Simulation summary

formula  case  theory  remark  ΔE$_{ads}$ (negative means binding) [eV]
trimethyl(pyrrolidino)silane adsorbed on dried amorphous SiO2, with strained, exposed Si and 1.4 free OH per nm²  coverage 0.69 per nm², intact  ωB97M-V//r2SCAN+rVV10  the same calculation in r2SCAN+rVV10 missed its lab check; one small patch, and a learned potential made the glass; the surface is metastable, as it has a lower form  -2.00